First-principles data

crystal  space group  theory  net moment [μB per atom]
Co2Au10InSn3  Cm  HISS  0.24